Simulation summary

According to r²SCAN-D4//ωB97X-D3(BJ), the gas-phase DEA reaction TaS2 + e⁻ → TaS⁻ + S (remark: not checked against measurements) has a thermochemical threshold energy at 0 K of 4.35 eV.
At the transition-state theory on ωB97M-V//r²SCAN+rVV10 level, the reaction C3H9OSi* + H* → C3H10OSi at a full inhibitor layer of (dimethylamino)trimethylsilane (bound by SiMe3(NMe2) + H* → SiC3H9* + C2H7N; 2.5 per nm²) on amorphous HfO2 film surface with an areal OH density of 6.7/nm² (1.19 nm² supercell) (remark: r2SCAN+rVV10 missed its lab check on layers' densities and losses; one patch of a glass that a learned potential made) shows a log10 of the net rate per site in s⁻¹, ignoring competing reactions (150 °C) of -8.7, a log10 of the net rate per site in s⁻¹, ignoring competing reactions (250 °C) of -3.6, a log10 of the net rate per site in s⁻¹, ignoring competing reactions (350 °C) of -0.1 and a log10 of the net rate per site in s⁻¹, ignoring competing reactions (450 °C) of 2.4.
According to PBEsol ΔSCF on r²SCAN+rVV10 geometries, a C atom (bonded to F and 2 C, and to Cu of the surface; one of 2 alike) of intact adsorbed hexafluorobutadiene on clean Cu(111) surface (surface coverage 1.14 nm⁻²) (remark: not checked against measurements) has a core-level C 1s binding-energy shift (relative to C bonded to 2 C and F in gaseous C4F6, after adding the adsorbate-free surface's work function) of -2.89 eV.
At the optB88-vdW//rev-vdW-DF2 level, Al(CH3CH(CH2)CH3)(dmap) adsorbed on Al/Ni-terminated NiAl(110) (dmap: 1-dimethylamino-2-propoxide) (remark: the same calculation in rev-vdW-DF2 missed its lab check) shows a formation energy (against Al(s), CH4(g), H2O(g), NH3(g) and H2(g)) of 3.22 eV.